TaN (tantalum mononitride) (P-6m2), WC prototype, tensile loading in the [0001] direction at fixed hydrostatic pressure P = 8 GPa, other stresses relaxed, stress and strain referenced to equilibrium at P
functional: r²SCAN
bond distance r_Ta–N (bond with the largest elongation, ε_tensile = 12.5%): 2.310 Å
bond distance r_Ta–N (bond with the largest elongation, ε_tensile = 15%): 2.333 Å